According to DFT (r2SCAN), an In atom (bonded to 6 O; 3.48 Å from the defect) at an O vacancy (charge +2; the missing O was bonded to 4 In; nearest metals In at 2.5 Å, In at 2.5 Å, In at 2.5 Å, In at 2.7 Å and In at 3.5 Å) in amorphous In2O3 (remark: such values missed their lab check, which had only other elements; a learned potential made the glass) has a quadrupole coupling C_Q of ¹¹⁵In of -112 MHz and a field-gradient asymmetry η of 0.78.

At the HSE06 on r²SCAN geometries level, an In atom (bonded to 4 O; to 5 O without the defect; 2.55 Å from the defect) at an O vacancy (charge 0; the missing O was bonded to 2 In and 2 Zn; nearest metals Zn at 1.6 Å, Zn at 1.8 Å, In at 1.8 Å, In at 2.5 Å and Zn at 3.7 Å) in amorphous In-Ga-Zn oxide (In:Ga:Zn = 3:1:1) (remark: such values missed their lab check, which had only other elements; a learned potential made the glass) shows a quadrupole coupling C_Q of ¹¹⁵In of 264 MHz.

At the DFT (r2SCAN) level, an In atom (bonded to 6 O; 2.50 Å from the defect) at interstitial H (charge -1; as a hydroxyl; nearest metals Zn at 2.3 Å, In at 2.5 Å, Zn at 2.6 Å, In at 2.8 Å and In at 2.8 Å) in amorphous In-Ga-Zn oxide (In:Ga:Zn = 2:1:3) (remark: such values missed their lab check, which had only other elements; a learned potential made the glass; it may ionize in a larger cell; metals trap two of the electrons, and in HSE06 such forms are almost never as stable as charge +1; the sign means little, as η is near 1) shows a quadrupole coupling C_Q of ¹¹⁵In of 68 MHz and a field-gradient asymmetry η of 0.99.

According to LAK on r²SCAN geometries, an In atom (bonded to 6 O; 3.51 Å from the defect) at an O vacancy holding one H (charge -1; as H on metal; the missing O was bonded to 3 In; nearest metals In at 2.0 Å, In at 2.1 Å, In at 2.3 Å, In at 3.1 Å and In at 3.3 Å) in a-In–Ga–Zn–O with cation ratio In:Ga:Zn = 4:1:1 (remark: such values missed their lab check, which had only other elements; a learned potential made the glass; metals trap two of the electrons, and in HSE06 such forms are almost never as stable as charge +1; includes a lasting rearrangement of the glass) has a quadrupole coupling C_Q of ¹¹⁵In of -193 MHz.

At the LAK on r²SCAN geometries level, an In atom (bonded to 4 O; 3.60 Å from the defect) at an O vacancy holding two H (charge +2; as one H on metal and a hydroxyl; the missing O was bonded to 3 In; nearest metals In at 2.0 Å, In at 2.1 Å, In at 2.3 Å, Zn at 3.4 Å and In at 3.6 Å) in a-InZnO (In:Zn = 5:1) (remark: such values missed their lab check, which had only other elements; a learned potential made the glass) shows a quadrupole coupling C_Q of ¹¹⁵In of 244 MHz.

At the LAK on r²SCAN geometries level, an In atom (bonded to 6 O; 2.81 Å from the defect) at interstitial H (charge -1; as H on metal; nearest metals In at 1.8 Å, In at 1.9 Å, In at 2.8 Å, Ga at 3.1 Å and In at 3.5 Å) in a-In–Ga–Zn–O with cation ratio In:Ga:Zn = 5:1:6 (remark: such values missed their lab check, which had only other elements; a learned potential made the glass; usually not the lowest form at this charge; includes a lasting rearrangement of the glass) shows a quadrupole coupling C_Q of ¹¹⁵In of -111 MHz.

At the DFT (r2SCAN) level, an In atom (bonded to 5 O; to 6 O without the defect; 2.76 Å from the defect) at interstitial H (charge +1; as a hydroxyl; nearest metals In at 2.7 Å, In at 2.7 Å, In at 2.8 Å, In at 2.9 Å and In at 3.0 Å) in a-InGaO (In:Ga = 3:1) (remark: such values missed their lab check, which had only other elements; a learned potential made the glass; includes a lasting rearrangement of the glass; the sign means little, as η is near 1) shows a quadrupole coupling C_Q of ¹¹⁵In of 228 MHz and a field-gradient asymmetry η of 0.99.

According to LAK on r²SCAN geometries, an In atom (bonded to 6 O; 2.58 Å from the defect) at an O vacancy with one H 4.4 Å away (charge -1; as H on metal; the missing O was bonded to 2 In and 2 Zn; the metals nearest to the vacant site are In at 1.8 Å, In at 2.0 Å, Zn at 2.2 Å, Zn at 3.2 Å and In at 3.5 Å) in a-InZnO (In:Zn = 2:1) (remark: such values missed their lab check, which had only other elements; a learned potential made the glass; the structure isn't a minimum in HSE06; it may ionize in a larger cell; metals trap two of the electrons, and in HSE06 such forms are almost never as stable as charge +1) has a quadrupole coupling C_Q of ¹¹⁵In of -124 MHz.